{"formula": "AcHO(211) surface", "sg": "F-43m", "xc": "DFT (r2SCAN)", "surface formation energy [J m-2]": 0.96}
{"formula": "Al3Ti4N7", "sg": "P3m1", "xc": "DFT (r2SCAN)", "net spin moment [μB/atom]": 0.00}
{"formula": "BaSr₂CaSnSeS₄", "sg": "P1", "xc": "r²SCAN+rVV10", "cell volume per atom [Å^3/atom]": 27.7}
{"formula": "Ag₂Ni₃Mn₃FePt(AsO₄)₂(PO₄)₄", "sg": "P1", "xc": "r²SCAN+U", "bulk modulus [GPa]": 122}